## CsTlSnF₆ (P3m1)
DFT-PBE results
remark: doubtful
hole mass (harmonic mean over directions): 3.124 m_e

## Cd₂Sb₂Te₅ (P3̄m1), neutral Teᵢ center, 36-atom simulation cell, with respect to the elemental phases
PBE+D3(BJ) results
defect formation energy: 2.37 eV